The (100) surface plane of IrThSi₃ [#107] (film thickness 6.4 Å) was studied in PBEsol, where its electronic DOS in a window of about ±0.2 eV centered on the Fermi energy equals 0.569 states/eV per atom.